Calculated properties

[r²SCAN] PtPdGeSi [Pmn21], (100) surface, 3.6 Å film: mean distance to the closest neighbouring atom = 2.417 angstrom, z_max − z_min of the slab's atomic positions = 2.865 angstrom, shortest nearest-neighbor distance = 2.375 angstrom
[GGA-PBE] monoclinic CuF2 [P21/c], (001) surface, 11.7 Å film: mean distance to the closest neighbouring atom = 1.899 angstrom, z_max − z_min of the slab's atomic positions = 11.41 angstrom, shortest nearest-neighbor distance = 1.887 angstrom
[PBE+D3(BJ)] rhombohedral La₂TeI₂ [#166], atomically thin sheet, 1-layer-thick film: mean distance to the closest neighbouring atom = 3.196 angstrom, geometric thickness (center to center of the outermost atoms) = 7.693 angstrom, lattice constant a = 4.450 angstrom
[GGA-PBEsol] AlSb [Cmcm], (100) surface, 10.9 Å film: mean distance to the closest neighbouring atom = 2.738 angstrom, z_max − z_min of the slab's atomic positions = 8.775 angstrom, shortest nearest-neighbor distance = 2.709 angstrom
[GGA-PBEsol] hexagonal Na₃Bi [#194], (0001)-oriented surface, thickness t = 19.3 Å: mean distance to the closest neighbouring atom = 3.153 angstrom, z_max − z_min of the slab's atomic positions = 17.39 angstrom, shortest nearest-neighbor distance = 3.123 angstrom
[GGA-PBEsol] LiZn [Pm-3m], (110) surface, 6.4 Å film: mean distance to the closest neighbouring atom = 2.560 angstrom, z_max − z_min of the slab's atomic positions = 4.769 angstrom, shortest nearest-neighbor distance = 2.462 angstrom
[GGA-PBE] monoclinic Zn₂Al₅ [#12], (100)-oriented surface, thickness t = 14.1 Å: mean distance to the closest neighbouring atom = 2.759 angstrom, z_max − z_min of the slab's atomic positions = 13.39 angstrom, shortest nearest-neighbor distance = 2.713 angstrom
[r²SCAN] tetragonal ThGeO₄ [#88], (001)-oriented surface, thickness t = 11.5 Å: mean distance to the closest neighbouring atom = 1.864 angstrom, z_max − z_min of the slab's atomic positions = 10.35 angstrom, shortest nearest-neighbor distance = 1.752 angstrom